First-principles data

Cs2InBiI6 [R3, no. 146], in the Rb2InBiI6 lattice | HSE12s | computed min. direct gap 1.044 eV
K2CaMnV2O8 [P-3m1] | HSE06 | computed energy band gap 4.36 eV